a 3-atom Rh cluster on bare wurtzite ZnO(10-10), lowest form found, unreacted with the surface
functional: rev-vdW-DF2
remark: the same calculation in r2SCAN+rVV10 missed its lab check; the intact adatom is only metastable
cluster binding energy per atom vs. separated adatoms on the surface (positive = bound): 1.22 eV

a-In–Ga–Zn–O with cation ratio In:Ga:Zn = 1:3:6, O atom (bonded to 2 Ga and 1 Zn; 3.02 Å from the defect) at an O vacancy (charge 0; the missing O was bonded to 2 Ga and 2 Zn; nearest metals Ga at 1.5 Å, Zn at 1.6 Å, Zn at 2.3 Å, Ga at 2.7 Å and Ga at 3.5 Å)
functional: HSE06 on r2SCAN geometries
remark: such values missed their lab check; a learned potential made the glass
¹⁷O C_Q: 5.78 MHz

H₂O(ads) → OH(ads) + H(ads) on Ru(0001) at a CH₂CHCHCH₂ precoverage of 2.0 nm⁻², in-plane cell area 1.02 nm²
functional: optB88-vdW//rev-vdW-DF2
remark: the same calculation in rev-vdW-DF2 missed its lab check on clean surfaces' barriers
ETS − EIS, with the adsorbed reactant as initial state: 0.65 eV
reverse reaction barrier with respect to separately adsorbed products: 1.16 eV
coverage-induced shift of the transition-state energy from its clean-surface value, both relative to the gas phase: -0.06 eV

the reaction Ti(N(CH3)2)2(NH3)Cl2* → Ti(N(CH3)2)2(NH2)Cl2* + H* on N/Ti-terminated TiN(100)
functional: optB88-vdW//rev-vdW-DF2
remark: this method puts whole depositions too far uphill
reaction energy for separately adsorbed reactants and products: 0.36 eV